Calculated properties

Calculations on ordered SrTe₀.₅Se₀.₅S (Pm) with rev-vdW-DF2 yield a mean distance between the strontium site and the 9 closest atoms of 3.248 angstrom.